Simulation summary

crystal  symmetry  case  theory  remark  substitution energy E_sub [eV]
CrCuAl2  P4/mmm  Ti substituting for Cr, 1 in 8  r2SCAN+rVV10  -  -0.71
Pd9Au2Zn  P4/mmm  Co substituting for Pd (site 1 of 4), 1 in 18  PET-OMat-S (machine-learned potential)  -  0.42
D019 SnFe3  P63/mmc, No. 194  zinc-on-iron substitution (ZnFe), 1 out of 18  r2SCAN  -  0.32
ScSbSe3  -  germanium-on-antimony substitution (GeSb) in a sheet, 1 out of 4  HSE06  doubtful: it includes the strain energy of another functional's geometry  0.53
RhNb  Pmma, No. 51  gold-on-rhodium substitution (AuRh) (site 1 of 2), 1 out of 12  rev-vdW-DF2  doubtful: it includes the strain energy of another functional's geometry  0.37
RuSc6Te2  P31m, No. 157  phosphorus-on-tellurium substitution (PTe), 1 out of 6  r2SCAN+SOC  doubtful: it includes the strain energy of another functional's geometry  -0.46
ordered Hg0.6Zn0.4Te  C2, No. 5  cadmium-on-mercury substitution (CdHg) (site 2 of 2), 1 out of 9  HSE06  doubtful: it includes the strain energy of another functional's geometry  -0.61
Sr2CuO3  Immm  V substituting for Sr, 1 in 10  vdW-DF-C09  doubtful: it includes the strain energy of another functional's geometry  1.81
ordered Mg0.5Zn0.5Se0.25Te0.75  Pm, No. 6  bismuth-on-selenium substitution (BiSe), 1 out of 4  r2SCAN  -  2.54
Rh6HfGe3P  P-6m2, No. 187  gallium-on-germanium substitution (GaGe), 1 out of 9  r2SCAN+rVV10  doubtful: it includes the strain energy of another functional's geometry  -0.10
L12 Co3Ti  -  tin-on-cobalt substitution (SnCo), 1 out of 24  PBEsol  -  -0.18
BiRhSe  P213, No. 198  ruthenium-on-rhodium substitution (RuRh), 1 out of 8  HSE06  doubtful: it includes the strain energy of another functional's geometry  1.36
Ca5Sr2Ba5  C2/m, No. 12  scandium-on-strontium substitution (ScSr), 1 out of 6  AM05  doubtful: it includes the strain energy of another functional's geometry  1.02
In3Y2LaTe6  C2/m, No. 12  antimony-on-tellurium substitution (SbTe) (site 2 of 2), 1 out of 18  HSE06  -  1.48
Ti2CuTe4  I41/amd, No. 141  silver-on-copper substitution (AgCu), 1 out of 4  r2SCAN  -  0.27
Al6Zn2Ag3  R-3m, No. 166  tin-on-zinc substitution (SnZn), 1 out of 8  optPBE-vdW  doubtful: it includes the strain energy of another functional's geometry  0.61
Al5InAs3Sb3  P3m1, No. 156  lead-on-indium substitution (PbIn), 1 out of 4  N12  -  1.27
HgCu2SiSeTe3  Cm, No. 8  cadmium-on-mercury substitution (CdHg), 1 out of 4  optPBE-vdW  doubtful: it includes the strain energy of another functional's geometry  -0.72
rhombohedral perovskite lanthanum gallate  -  barium-on-lanthanum substitution (BaLa), 1 out of 8  LDA  doubtful: it includes the strain energy of another functional's geometry  3.85
In2Ni3Se2  R-3m, No. 166  nitrogen-on-selenium substitution (NSe), 1 out of 8  MACE-MPA-0 (machine-learned potential)  -  1.57
Ti3CuAl2  P2/m  Ni substituting for Cu, 1 in 4  PBEsol  -  -0.38
CaC2-type yttrium dicarbide  -  niobium-on-yttrium substitution (NbY), 1 out of 8  HSE06  -  2.60
ZnLa2N2  I4/mmm, No. 139  phosphorus-on-nitrogen substitution (PN), 1 out of 10  r2SCAN  -  0.62
ScBa2SbO6  Fm-3m, No. 225  phosphorus-on-oxygen substitution (PO), 1 out of 24  r2SCAN+D3(BJ)-ATM  -  8.07